First-principles data

| compound | symmetry | system | method | remark | result | measured |
|---|---|---|---|---|---|---|
| AlGa₃In₂Sb₆ | P4̄m2, no. 115 | - | PET-MAD-S 1.6 (machine-learned potential) | - | ΔH_f -0.23 eV per atom | - |
| BaO₈Rh₄ | R3̄m, no. 166 | sulfur replacing oxygen (S_O) (site 1 of 2), 1 of 16 replaced | r2SCAN | - | calculated maximum bandgap in the neighbourhood of the Fermi energy 1.199 eV; calculated energy gap between occupied and unoccupied states 0.000 eV | - |
| CoTi₂ | I4/mcm, no. 140 | - | PBEsol | - | electronic density of states near the Fermi level (within about 0.4 eV) 1.343 states/eV per atom | - |
| Al₂OY₄(100) slab | I4/mmm, no. 139 | 9.1-Å-thick slab | r2SCAN+rVV10 | - | work function φ 3.06 eV | - |
| B₂FeNi(010) slab | P2₁/m, no. 11 | 7.5-Å-thick slab | PBEsol | - | surface energy γ 3.25 J/m^2 | - |
| In3Ga3Al2P8 | Pmm2 | Si substituting for P (next to 1 Al, 1 Ga and 2 In), 1 in 16 | r2SCAN | - | a 3.946 angstrom; unit-cell parameter b 7.953 angstrom; c-axis length 11.42 angstrom; mean distance between the dopant and its 4 nearest neighbours 2.487 angstrom; relative variation of the volume per atom 0.523 % | - |
| KLiMgO₂ | C2/m, no. 12 | - | r2SCAN+D4 | doubtful | orientationally averaged effective hole mass (harmonic average) 2.849 mₑ | - |
| IrAlF6 | R-3 | Ru substituting for Ir, 1 in 4 | r2SCAN | - | net spin magnetisation per cell 1 Bohr magnetons; highest spin moment of any atom 0.732 Bohr magnetons | - |
| AuC₂Hf₄S | P6̄m2, no. 187 | boron replacing carbon (B_C), 1 of 8 replaced | OFR2 | doubtful: it includes the strain energy of another functional's geometry | energy of substitution 0.88 eV | - |
| C₃Sc₂W₂ | P1̄, no. 2 | tantalum replacing tungsten (Ta_W), 1 of 10 replaced | r2SCAN | - | electronic density of states near the Fermi level (within about 0.4 eV) 0.315 states/eV per atom | - |
| Co5Pt2Pd | I4/mmm | Ga substituting for Co (next to 8 Co and 4 Pt), 1 in 20 | r2SCAN | - | electronic density of states near the Fermi level (within about 0.4 eV) 0.848 states/eV per atom; DOS spin polarization near E_F -68.65 %; net spin magnetisation per cell 42.06 Bohr magnetons; highest spin moment of any atom 2.140 Bohr magnetons | - |
| dititanium trioxide | Immm, no. 71 | phosphorus replacing oxygen (P_O) (site 1 of 2), 1 of 27 replaced | r2SCAN | - | a 3.015 angstrom; unit-cell parameter b 3.903 angstrom; c-axis length 9.260 angstrom; mean distance between the dopant and its 4 nearest neighbours 2.227 angstrom; relative variation of the volume per atom 3.713 % | - |
| MnSe2O5 | C2/c | (001) surface, 5.1 Å film | LDA | - | magnetic moment per atom 0.62 μ_B/atom | - |
| 2H-SiC | P63mc | Pd substituting for Si, 1 in 24 | RS-DDH | - | calculated maximum bandgap in the neighbourhood of the Fermi energy 1.247 eV; calculated energy gap between occupied and unoccupied states 1.201 eV; net spin magnetisation per cell 2 Bohr magnetons; highest spin moment of any atom 0.593 Bohr magnetons | undoped SiC (2H, P63mc): band gap = 3.3 eV |
| L12 Cu₃Pd | - | gold replacing palladium (Au_Pd), 1 of 8 replaced | optB88-vdW | - | electronic density of states near the Fermi level (within about 0.4 eV) 0.321 states/eV per atom | - |
| BGa₃NP₃ | Amm2, no. 38 | neutral gallium vacancy (V_Ga) (next to 1 N), 32-atom cell, μ_i = μ_i(pure element) | r2SCAN | - | formation enthalpy 3.69 eV | - |
| PtSTe | C2/m, no. 12 | neutral platinum-on-tellurium antisite (Pt_Te), 36-atom cell, μ_i = μ_i(pure element) | HSE06 | doubtful: it includes the strain energy of another functional's geometry | formation enthalpy 1.27 eV | - |
| GeMnNi₄(100) slab | C2/m, no. 12 | 11.2-Å-thick slab | HSEsol | doubtful: it includes the strain energy of another functional's geometry | surface energy γ 1.92 J/m^2 | - |
| AlHfNTi₂(110) slab | Cmcm, no. 63 | 8.9-Å-thick slab | r2SCAN | - | surface energy γ 2.44 J/m^2 | - |
| NbNiRh(010) slab | Amm2, no. 38 | 7.2-Å-thick slab | HSE06 | - | calculated E_gap 0.00 eV | - |
| CuPd₃Y₄ | Pmm2, no. 25 | strontium replacing yttrium (Sr_Y) (next to 7 Pd), 1 of 16 replaced | BEEF-vdW | doubtful: it includes the strain energy of another functional's geometry | energy of substitution 0.77 eV | - |
| GeNb₃Si₂Ti₃ | P6̄2m, no. 189 | - | MACE-MPA-0 (machine-learned potential) | - | polycrystalline shear modulus in the Voigt-Reuss-Hill approximation 107.2 GPa; VRH Young's modulus 267.8 GPa; C11 304.7 GPa; C12 106.8 GPa; C13 127.3 GPa; C33 273.3 GPa | - |
| Li2O | Fm-3m | Fe substituting for Li, 1 in 32 | r2SCAN+rVV10 | - | energy of substitution 4.39 eV | - |
| Pt2NiCuAl2 | R3m | neutral Al vacancy (site 1 of 2), 24-atom cell | vdW-DF2 | - | electronic density of states near the Fermi level (within about 0.4 eV) 0.616 states/eV per atom | - |
| BiSe₅Y₆ | C2/m, no. 12 | - | PBEsol | - | ΔH_f -1.69 eV per atom | - |
| AsGa₂In₂P₃ | Pm, no. 6 | neutral gallium-on-arsenic antisite (Ga_As) (next to 3 Ga and 1 In), supercell size: 32 atoms | r2SCAN | - | mean outward NN displacement Δr around the defect 0.012 angstrom; largest displacement of a host atom 0.065 angstrom | - |
| PtRh₂Sn | P4/mmm, no. 123 | neutral platinum-on-rhodium antisite (Pt_Rh), 32-atom cell, μ_i = μ_i(pure element) | HSE06 | doubtful: it includes the strain energy of another functional's geometry | formation enthalpy -0.21 eV | - |
| AsP₃S₂Te₄ | Cm, no. 8 | - | rVV10 | - | ΔH_f 0.03 eV per atom | - |
| Hf2Zn3Ga | Pmm2 | Au substituting for Zn (next to 2 Ga and 1 Zn), 1 in 18 | r2SCAN+SOC | - | electronic density of states near the Fermi level (within about 0.4 eV) 0.427 states/eV per atom | - |
| Sr5S4Se | C2/m | - | LDA | - | calculated E_g (direct) 2.705 eV | - |
| IrPtRh₂(112̄0) slab | R3̄m, no. 166 | 8.1-Å-thick slab | r2SCAN | - | surface energy γ 2.62 J/m^2 | - |
| molybdenum mononitride | P6₃/mmc, no. 194 | arsenic replacing molybdenum (As_Mo) (site 1 of 2), 1 of 16 replaced | HSE06 | - | energy of substitution 3.62 eV | - |